Simulation summary

Formula	Symmetry	System	Functional	Result
Mn₂SiGe (100) surface	#4	9.1 Å film	PBEsol	⟨dNN⟩ 2.353 Å; slab thickness between the outermost nuclei 7.880 Å; shortest interatomic distance 2.309 Å
Ga₃PAs₂ (11-20) surface	#156	9.9 Å film	PBE	calculated bandgap energy 0.86 eV